Calculated properties

Li$_{3}$PSO$_{3}$ [Cm, No. 8]
functional: DFT-PBEsol
highest zone-centre vibration of the computed cell: 987.3 cm⁻¹